formula & space group & case & theory & remark & result \\
\hline
AlN & F-43m & self-trapped hole & r2SCAN & no self-trapped carrier was found & trapping energy 0.00 eV \\
HfS2 & Fd-3m & P on S's site & HSE06 & - & transition level above valence band (+3/-1) 0.85 eV; transition level below conduction band (+3/-1) 0.58 eV \\
InCa$_2$N & Cmcm & neutral N-site vacancy (V$_\text{N}$), N-rich & r2SCAN & - & unrelaxed formation energy 2.56 eV \\
PdSe & P42/mbc & P on Se's site, site 8g at 0.4 0.9 0.25, in the growth that favours it most & r2SCAN with HSE06 band edges & further charges may be stable & formation energy with Fermi level at valence band top (charge -1) 1.50 eV \\
PrMnO3 & Pnma & - & r2SCAN & 4f levels left out & net moment without 4f moments 4 μB per formula unit; magnetisation without 4f moments 0.78 T; spin polarisation at Fermi level percent without 4f moments 100 \\
chalcopyrite GaInP$_2$ & - & neutral P-site vacancy (V$_\text{P}$), P-rich & r2SCAN & - & unrelaxed formation energy 3.81 eV; change of net moment 1 μB \\
orthorhombic antimony triselenide & - & substitutional Te impurity at the Sb site (Te$_\text{Sb}$), 4c position, (x, y, z) = (0.25, 0.25, 0.44), growth chemical potentials minimizing the defect's E$_{form}$ & r2SCAN+rVV10 with HSE06 band edges & further charges may be stable; The perfect crystal gains by a distortion that a defect or a carrier set off in another calculation, so it is probably unstable at 0 K, and these numbers are for the undistorted form & formation energy with Fermi level in mid gap 1.18 eV \\
Zr0.857Mo0.143S2 & P-3m1 & random alloy & r2SCAN+rVV10 & - & formation energy -1.61 eV/atom \\
Ge$_7$Si$_{25}$ & P1 & substitutional Sb impurity at the Ge site (Sb$_\text{Ge}$), 1a site at x = 1.0, y = 0.99, z = 0.25, growth conditions giving the lowest defect formation energy & r2SCAN with HSE06 band edges & - & formation energy with Fermi level in mid gap 0.70 eV \\
BiBaBS$_4$(100) slab & C2/m & S-terminated, with Bi beneath, from the bulk band edges & r2SCAN & - & electron affinity 3.20 eV \\
(Sc$_{0.9375}$Al$_{0.0625}$)$_2$O$_3$ & Ia$\bar{3}$ & random solid solution & r2SCAN & The cell didn't keep the structure that is given, since the atoms of one kind of site moved 0.12 Å together, so its values are those of a distorted form & mean lengths of the given structures bonds (Sc–O) 2.12 Å; mean lengths of the given structures bonds (Al–O) 1.98 Å \\
disodium cyanamide(20$\bar{1}$) slab & C2/m & N-terminated, with Na beneath, from the bulk band edges & r2SCAN & - & electron affinity 0.80 eV \\